DFT results

clean (110) surface of tungsten, reaction ZrCp(NMe2)3 → C11H22N3Zr* + H* (by C-H scission; ZrCp(NMe2)3 = (cyclopentadienyl)tris(dimethylamido)zirconium) at a full inhibitor layer of (dimethylamino)trimethylsilane (bound by SiMe3(NMe2) → SiC5H14N* + ½ H2; 2.0 per nm²), less one molecule per cell,, slab cell with a surface area of 1.48 nm²; r2SCAN+rVV10 (remark: an unconfirmed saddle); length of the reacting C–H bond in the transition-state structure: 1.38 Å; length of the reacting H–W bond in the transition-state structure: 1.87 Å; length of the reacting C–W bond in the transition-state structure: 2.43 Å